Calculations on strontium monoaluminate (Ama2) with HSE06 (remark: doubtful) yield a hole conductivity effective mass (directional harmonic mean) of 1.902 m0.

Calculations on Sn4H6Cl10Ge4 (P-1) with vdW-DF-C09 (remark: doubtful) yield a hole conductivity effective mass (directional harmonic mean) of 3.579 m0.

With HSE06, we obtain for Be4CdS5 (P3m1) a volume of 16.2 Å^3/atom.

With r2SCAN+D3(BJ), we obtain for PdNb2Se6 (C2/m) ((100) in-plane biaxial strain of -1.5%, no out-of-plane cell relaxation) an average distance from each atom to its closest neighbor of 2.518 Å, a minimum first-shell distance around Se of 2.444 Å and a longest Se bond length in the first coordination shell of 2.723 Å.

With PET-OMat-S+D3(BJ) (machine-learned potential), we obtain for Cd5Hg3S8 (P3m1) ((11-20) biaxial strain, ε = +0.8%) a volume of 25.7 Å^3/atom.

Calculations on W2MoS4Te2 (Cm) (+1% axial strain in the [010] direction) with HSE06+D3(BJ) yield a calculated bandgap of 1.24 eV.

With r2SCAN+rVV10, we obtain for CuCoSnTe4 (Imma) a volume of 25.7 Å^3/atom.

With r²SCAN, we obtain for Y2Sc2Ge2N (I4/mmm) a formation energy per atom of -1.36 eV/atom.

Calculations on Hf3TiFe4 (P4/mmm) with GGA-PBEsol yield a density ρ of 11.79 g/cm^3, an average distance from each atom to its closest neighbor of 2.630 Å, a length of lattice vector a of 3.051 Å, a c-axis length of 12.20 Å and an average distance from the Ti site to its 8 nearest neighbors of 2.580 Å.

Calculations on Li2NbF6 (P-31m) with r²SCAN yield a length of lattice vector a of 4.913 Å, a c-axis length of 4.602 Å, a density ρ of 3.812 g/cm^3 and an average distance from each atom to its closest neighbor of 1.992 Å. As measured, it has a = 4.963, c = 4.617 Å (Li2ZrF6 type, powder, X-ray diffraction).

With r²SCAN, we obtain for 87R-carborundum (+0.75% axial strain in the [1-100] direction) an energy difference ΔE with respect to the unstrained lattice of 0.893 meV/atom and a uniaxial normal stress (compression negative) of 3.691 GPa.

Calculations on VNbFe4 (F-43m) (on the lattice of VReFe4) with GGA-PBEsol (remark: doubtful) yield an incompressibility of 298 GPa.